CoPd in P4/nmm by MACE-MPA-0 (machine-learned potential) -> mean atomic volume 13.3 Å3/atom
Pb2TaO4 in I4/mmm by DFT (r2SCAN) -> mass per unit volume 10.25 g/cc, mean nearest-neighbor separation 2.144 Å, lattice constant a 3.987 Å, c lattice constant 13.44 Å, Pb-site bond length averaged over the 9 nearest neighbours 2.856 Å
RhSbS in Pmn2<sub>1</sub>, No. 31 by DFT (r2SCAN) -> VRH shear modulus G 70.07 GPa, Hill Young's modulus E<sub>H</sub> 177.6 GPa, Poisson's ratio (Voigt–Reuss–Hill average) 0.267, polycrystalline longitudinal sound velocity 5.465 km s⁻¹, polycrystalline shear wave velocity 3.081 km s⁻¹, Debye temperature Θ<sub>D</sub> from the average sound velocity 380.7 K
AuSbO<sub>2</sub> in R-3m, No. 166 by DFT-PBEsol -> VRH shear modulus G 14.87 GPa, Hill Young's modulus E<sub>H</sub> 42.67 GPa, elastic stiffness c11 128.6 GPa, elastic stiffness c12 75.81 GPa, elastic stiffness c13 106.4 GPa, elastic stiffness c33 209.0 GPa
Fe-Co-Pt-Mn compound FeCoPtMn<sub>5</sub> in Pmm2, No. 25, on the lattice of FeCoPtNi5 by DFT-PBEsol (remark: doubtful) -> calculated band gap E<sub>g</sub> 0.00 eV
Zr<sub>3</sub>Pt<sub>4</sub>Sb<sub>4</sub> (zirconium platinum antimonide) in I-42m, No. 121 by DFT (r2SCAN) -> m<sub>e</sub>* 0.41 m₀
AlB2-type HfB2 in P6/mmm, +3% uniaxial strain along [0001] by AM05 -> N(E) within ~0.2 eV of E<sub>F</sub> 0.100 states/eV per atom, elastic strain energy 11.78 meV/atom, longitudinal stress in uniaxial tension (+) or compression (−) 12.87 GPa
InGa<sub>3</sub>Al<sub>4</sub>As<sub>8</sub> (indium gallium aluminum arsenide) in R3m, No. 160, on the lattice of InGa3Al4P8 by hybrid DFT (HSE06) -> mean nearest-neighbor separation 2.376 Å, As-site bond length averaged over the 4 nearest neighbours 2.391 Å